Relaxed structures from a DFT study of atomic Cl adsorbed on Ru(0001) precovered with 5.9 Cl per nm²

They can include metastable forms and reference structures, such as a clean host or a free molecule. Learned potentials proposed many of the starting structures, and made any amorphous part.

A slab (Cl7Ru64), relaxed in rev-vdW-DF2 with the first 32 atoms held:
71
Lattice="10.8425 0 0 -5.4212 9.3898 0 0 0 22.5" pbc="T T F"
Ru 0 1.565 6
Ru 2.711 1.565 6
Ru 5.421 1.565 6
Ru 8.132 1.565 6
Ru -1.355 3.912 6
Ru 1.355 3.912 6
Ru 4.066 3.912 6
Ru 6.777 3.912 6
Ru -2.711 6.26 6
Ru 0 6.26 6
Ru 2.711 6.26 6
Ru 5.421 6.26 6
Ru -4.066 8.607 6
Ru -1.355 8.607 6
Ru 1.355 8.607 6
Ru 4.066 8.607 6
Ru 1.355 0.783 8.138
Ru 4.066 0.783 8.138
Ru 6.777 0.783 8.138
Ru 9.487 0.783 8.138
Ru 0 3.13 8.138
Ru 2.711 3.13 8.138
Ru 5.421 3.13 8.138
Ru 8.132 3.13 8.138
Ru -1.355 5.477 8.138
Ru 1.355 5.477 8.138
Ru 4.066 5.477 8.138
Ru 6.777 5.477 8.138
Ru -2.711 7.825 8.138
Ru 0 7.825 8.138
Ru 2.711 7.825 8.138
Ru 5.421 7.825 8.138
Ru 0.002 1.567 10.274
Ru 2.711 1.559 10.266
Ru 5.425 1.565 10.274
Ru 8.137 1.563 10.276
Ru -1.351 3.91 10.273
Ru 1.354 3.905 10.262
Ru 4.077 3.909 10.259
Ru 6.776 3.906 10.274
Ru -2.706 6.242 10.275
Ru 0.004 6.262 10.263
Ru 2.711 6.264 10.26
Ru 5.429 6.255 10.267
Ru -4.076 8.61 10.276
Ru -1.338 8.614 10.275
Ru 1.364 8.604 10.276
Ru 4.069 8.604 10.271
Ru 9.489 0.738 12.331
Ru 1.377 0.792 12.33
Ru 4.026 0.796 12.332
Ru 6.743 0.803 12.338
Ru -0.021 3.128 12.332
Ru 5.435 3.111 12.331
Ru 2.711 3.151 12.306
Ru 8.171 3.151 12.336
Ru -1.322 5.504 12.328
Ru 1.378 5.47 12.31
Ru 4.049 5.46 12.306
Ru 6.761 5.488 12.33
Ru -2.705 7.821 12.29
Ru 0 7.803 12.327
Ru 2.727 7.843 12.329
Ru 5.427 7.782 12.333
Cl 2.708 4.7 14.257
Cl -0.898 6.844 14.349
Cl 2.654 0.571 14.365
Cl 6.108 2.084 14.388
Cl -1.252 3.081 14.39
Cl 6.34 6.732 14.357
Cl 3.275 8.953 14.384

A slab (Cl7Ru64), relaxed in rev-vdW-DF2 with the first 32 atoms held:
71
Lattice="10.8425 0 0 -5.4212 9.3898 0 0 0 22.5" pbc="T T F"
Ru 0 1.565 6
Ru 2.711 1.565 6
Ru 5.421 1.565 6
Ru 8.132 1.565 6
Ru -1.355 3.912 6
Ru 1.355 3.912 6
Ru 4.066 3.912 6
Ru 6.777 3.912 6
Ru -2.711 6.26 6
Ru 0 6.26 6
Ru 2.711 6.26 6
Ru 5.421 6.26 6
Ru -4.066 8.607 6
Ru -1.355 8.607 6
Ru 1.355 8.607 6
Ru 4.066 8.607 6
Ru 1.355 0.783 8.138
Ru 4.066 0.783 8.138
Ru 6.777 0.783 8.138
Ru 9.487 0.783 8.138
Ru 0 3.13 8.138
Ru 2.711 3.13 8.138
Ru 5.421 3.13 8.138
Ru 8.132 3.13 8.138
Ru -1.355 5.477 8.138
Ru 1.355 5.477 8.138
Ru 4.066 5.477 8.138
Ru 6.777 5.477 8.138
Ru -2.711 7.825 8.138
Ru 0 7.825 8.138
Ru 2.711 7.825 8.138
Ru 5.421 7.825 8.138
Ru -0.001 1.562 10.274
Ru 2.703 1.573 10.276
Ru 5.439 1.57 10.275
Ru 8.136 1.562 10.274
Ru -1.351 3.909 10.276
Ru 1.359 3.911 10.271
Ru 4.074 3.908 10.267
Ru 6.782 3.916 10.274
Ru -2.709 6.257 10.273
Ru 0.007 6.254 10.276
Ru 2.708 6.257 10.26
Ru 5.43 6.252 10.259
Ru -4.061 8.61 10.266
Ru -1.353 8.59 10.275
Ru 1.355 8.603 10.263
Ru 4.072 8.612 10.262
Ru 6.77 0.739 12.329
Ru 1.357 0.759 12.329
Ru 4.07 0.78 12.29
Ru 9.479 0.801 12.332
Ru 2.751 3.147 12.333
Ru 5.405 3.137 12.33
Ru 8.133 3.085 12.336
Ru 0.04 3.151 12.332
Ru -1.39 5.496 12.338
Ru 1.348 5.454 12.329
Ru 4.073 5.5 12.306
Ru 6.801 5.475 12.332
Ru 0.019 7.836 12.328
Ru 2.728 7.81 12.309
Ru 5.403 7.814 12.306
Ru -2.741 7.852 12.332
Cl 4.064 7.04 14.257
Cl 8.913 1.897 14.389
Cl 4.119 2.86 14.355
Cl 0.67 4.421 14.384
Cl -2.813 5.41 14.389
Cl 0.436 9.071 14.356
Cl -3.216 9.16 14.362

A slab (Cl7Ru64), relaxed in rev-vdW-DF2 with the first 32 atoms held:
71
Lattice="10.8425 0 0 -5.4212 9.3898 0 0 0 22.5" pbc="T T F"
Ru 0 1.565 6
Ru 2.711 1.565 6
Ru 5.421 1.565 6
Ru 8.132 1.565 6
Ru -1.355 3.912 6
Ru 1.355 3.912 6
Ru 4.066 3.912 6
Ru 6.777 3.912 6
Ru -2.711 6.26 6
Ru 0 6.26 6
Ru 2.711 6.26 6
Ru 5.421 6.26 6
Ru -4.066 8.607 6
Ru -1.355 8.607 6
Ru 1.355 8.607 6
Ru 4.066 8.607 6
Ru 1.355 0.783 8.138
Ru 4.066 0.783 8.138
Ru 6.777 0.783 8.138
Ru 9.487 0.783 8.138
Ru 0 3.13 8.138
Ru 2.711 3.13 8.138
Ru 5.421 3.13 8.138
Ru 8.132 3.13 8.138
Ru -1.355 5.477 8.138
Ru 1.355 5.477 8.138
Ru 4.066 5.477 8.138
Ru 6.777 5.477 8.138
Ru -2.711 7.825 8.138
Ru 0 7.825 8.138
Ru 2.711 7.825 8.138
Ru 5.421 7.825 8.138
Ru -0.004 1.571 10.275
Ru 2.716 1.574 10.269
Ru 5.432 1.563 10.274
Ru 8.144 1.557 10.266
Ru -1.34 3.912 10.276
Ru 1.352 3.9 10.277
Ru 4.069 3.909 10.267
Ru 6.773 3.912 10.276
Ru -2.705 6.255 10.269
Ru -0.007 6.253 10.266
Ru 2.723 6.261 10.268
Ru 5.425 6.257 10.277
Ru -4.062 8.595 10.272
Ru -1.35 8.609 10.266
Ru 1.354 8.604 10.265
Ru 4.073 8.608 10.266
Ru 9.5 0.737 12.336
Ru 1.381 0.787 12.303
Ru 4.057 0.767 12.316
Ru 6.786 0.796 12.317
Ru 8.132 3.097 12.304
Ru 2.735 3.16 12.33
Ru -1.396 5.484 12.338
Ru 1.345 5.494 12.302
Ru 4.077 5.462 12.321
Ru 6.807 5.499 12.329
Ru -2.696 7.842 12.324
Ru 0.019 7.814 12.319
Ru 2.694 7.819 12.317
Ru 5.396 7.833 12.332
Ru 0.008 3.131 12.352
Ru 5.417 3.123 12.353
Cl 2.796 0.077 14.276
Cl 6.938 2.182 14.296
Cl 3.846 4.105 14.322
Cl 1.278 7.037 14.269
Cl -2.743 5.649 14.376
Cl 4.649 8.904 14.376
Cl 0.13 3.162 14.647

A slab (Cl7Ru64), relaxed in rev-vdW-DF2 with the first 32 atoms held:
71
Lattice="10.8425 0 0 -5.4212 9.3898 0 0 0 22.5" pbc="T T F"
Ru 0 1.565 6
Ru 2.711 1.565 6
Ru 5.421 1.565 6
Ru 8.132 1.565 6
Ru -1.355 3.912 6
Ru 1.355 3.912 6
Ru 4.066 3.912 6
Ru 6.777 3.912 6
Ru -2.711 6.26 6
Ru 0 6.26 6
Ru 2.711 6.26 6
Ru 5.421 6.26 6
Ru -4.066 8.607 6
Ru -1.355 8.607 6
Ru 1.355 8.607 6
Ru 4.066 8.607 6
Ru 1.355 0.783 8.138
Ru 4.066 0.783 8.138
Ru 6.777 0.783 8.138
Ru 9.487 0.783 8.138
Ru 0 3.13 8.138
Ru 2.711 3.13 8.138
Ru 5.421 3.13 8.138
Ru 8.132 3.13 8.138
Ru -1.355 5.477 8.138
Ru 1.355 5.477 8.138
Ru 4.066 5.477 8.138
Ru 6.777 5.477 8.138
Ru -2.711 7.825 8.138
Ru 0 7.825 8.138
Ru 2.711 7.825 8.138
Ru 5.421 7.825 8.138
Ru 0.006 1.567 10.266
Ru 2.71 1.562 10.265
Ru 5.428 1.566 10.267
Ru 8.135 1.553 10.272
Ru -1.351 3.921 10.27
Ru 1.366 3.911 10.274
Ru 4.078 3.905 10.266
Ru 6.772 3.918 10.275
Ru -2.713 6.247 10.277
Ru 0.002 6.258 10.267
Ru 2.707 6.26 10.276
Ru 5.437 6.259 10.277
Ru -4.072 8.601 10.266
Ru -1.343 8.609 10.268
Ru 1.359 8.605 10.278
Ru 4.072 8.602 10.27
Ru 1.373 0.771 12.319
Ru 4.05 0.777 12.319
Ru 6.751 0.791 12.332
Ru 9.502 0.8 12.324
Ru -0.009 3.115 12.316
Ru 2.719 3.143 12.317
Ru 5.434 3.084 12.335
Ru 8.157 3.135 12.304
Ru 4.066 5.446 12.304
Ru -1.329 5.509 12.331
Ru 1.352 5.469 12.349
Ru -2.721 7.842 12.303
Ru 0.009 7.807 12.322
Ru 2.74 7.847 12.33
Ru 5.38 7.832 12.339
Ru 6.783 5.478 12.352
Cl -1.271 2.421 14.276
Cl 2.854 4.537 14.292
Cl -0.252 6.469 14.33
Cl -2.792 9.386 14.27
Cl 5.997 1.856 14.376
Cl 4.034 7.989 14.378
Cl 6.891 5.499 14.647

A slab (Cl7Ru64), relaxed in rev-vdW-DF2 with the first 32 atoms held:
71
Lattice="10.8425 0 0 -5.4212 9.3898 0 0 0 22.5" pbc="T T F"
Ru 0 1.565 6
Ru 2.711 1.565 6
Ru 5.421 1.565 6
Ru 8.132 1.565 6
Ru -1.355 3.912 6
Ru 1.355 3.912 6
Ru 4.066 3.912 6
Ru 6.777 3.912 6
Ru -2.711 6.26 6
Ru 0 6.26 6
Ru 2.711 6.26 6
Ru 5.421 6.26 6
Ru -4.066 8.607 6
Ru -1.355 8.607 6
Ru 1.355 8.607 6
Ru 4.066 8.607 6
Ru 1.355 0.783 8.138
Ru 4.066 0.783 8.138
Ru 6.777 0.783 8.138
Ru 9.487 0.783 8.138
Ru 0 3.13 8.138
Ru 2.711 3.13 8.138
Ru 5.421 3.13 8.138
Ru 8.132 3.13 8.138
Ru -1.355 5.477 8.138
Ru 1.355 5.477 8.138
Ru 4.066 5.477 8.138
Ru 6.777 5.477 8.138
Ru -2.711 7.825 8.138
Ru 0 7.825 8.138
Ru 2.711 7.825 8.138
Ru 5.421 7.825 8.138
Ru 0.005 1.562 10.275
Ru 2.712 1.567 10.274
Ru 5.422 1.559 10.267
Ru 8.136 1.565 10.274
Ru -1.356 3.906 10.275
Ru 1.36 3.91 10.274
Ru 4.065 3.905 10.262
Ru 6.788 3.909 10.258
Ru 0.005 6.243 10.276
Ru -2.702 6.255 10.267
Ru 2.715 6.262 10.262
Ru 5.422 6.264 10.26
Ru -4.062 8.604 10.271
Ru -1.366 8.61 10.276
Ru 1.372 8.614 10.275
Ru 4.075 8.604 10.276
Ru 1.357 0.737 12.331
Ru 4.087 0.792 12.33
Ru 6.738 0.796 12.332
Ru 9.454 0.803 12.338
Ru 2.69 3.128 12.332
Ru 8.146 3.111 12.332
Ru 0.039 3.151 12.336
Ru 5.421 3.151 12.306
Ru -1.371 5.489 12.33
Ru 1.389 5.505 12.328
Ru 4.088 5.469 12.309
Ru 6.76 5.46 12.306
Ru -2.704 7.781 12.334
Ru 0.006 7.822 12.29
Ru 2.711 7.803 12.328
Ru 5.438 7.843 12.328
Cl 5.419 4.697 14.256
Cl 5.366 0.553 14.363
Cl 8.816 2.081 14.388
Cl 1.457 3.08 14.389
Cl -1.791 6.73 14.359
Cl 1.822 6.839 14.352
Cl -4.856 8.953 14.383

A slab (Cl7Ru64), relaxed in rev-vdW-DF2 with the first 32 atoms held:
71
Lattice="10.8425 0 0 -5.4212 9.3898 0 0 0 22.5" pbc="T T F"
Ru 0 1.565 6
Ru 2.711 1.565 6
Ru 5.421 1.565 6
Ru 8.132 1.565 6
Ru -1.355 3.912 6
Ru 1.355 3.912 6
Ru 4.066 3.912 6
Ru 6.777 3.912 6
Ru -2.711 6.26 6
Ru 0 6.26 6
Ru 2.711 6.26 6
Ru 5.421 6.26 6
Ru -4.066 8.607 6
Ru -1.355 8.607 6
Ru 1.355 8.607 6
Ru 4.066 8.607 6
Ru 1.355 0.783 8.138
Ru 4.066 0.783 8.138
Ru 6.777 0.783 8.138
Ru 9.487 0.783 8.138
Ru 0 3.13 8.138
Ru 2.711 3.13 8.138
Ru 5.421 3.13 8.138
Ru 8.132 3.13 8.138
Ru -1.355 5.477 8.138
Ru 1.355 5.477 8.138
Ru 4.066 5.477 8.138
Ru 6.777 5.477 8.138
Ru -2.711 7.825 8.138
Ru 0 7.825 8.138
Ru 2.711 7.825 8.138
Ru 5.421 7.825 8.138
Ru 0.002 1.567 10.274
Ru 2.71 1.559 10.266
Ru 5.424 1.565 10.275
Ru 8.136 1.563 10.276
Ru -1.351 3.909 10.273
Ru 1.353 3.906 10.262
Ru 4.076 3.91 10.259
Ru 6.776 3.906 10.275
Ru -2.706 6.242 10.274
Ru 0.004 6.262 10.263
Ru 2.711 6.264 10.261
Ru 5.43 6.256 10.266
Ru -4.076 8.61 10.277
Ru -1.338 8.615 10.274
Ru 1.365 8.605 10.276
Ru 4.07 8.604 10.271
Ru 9.489 0.738 12.33
Ru 1.375 0.792 12.33
Ru 4.025 0.798 12.334
Ru 6.743 0.804 12.34
Ru -0.022 3.128 12.332
Ru 5.435 3.112 12.331
Ru 2.709 3.151 12.306
Ru 8.171 3.152 12.336
Ru -1.325 5.502 12.325
Ru 1.377 5.47 12.311
Ru 4.049 5.462 12.306
Ru 6.759 5.489 12.332
Ru -2.698 7.819 12.291
Ru 0 7.806 12.325
Ru 2.727 7.844 12.329
Ru 5.428 7.781 12.333
Cl 2.697 4.707 14.257
Cl -0.999 6.901 14.328
Cl 2.644 0.633 14.372
Cl 6.105 2.091 14.39
Cl -1.254 3.112 14.391
Cl 6.277 6.705 14.367
Cl 3.258 8.972 14.381
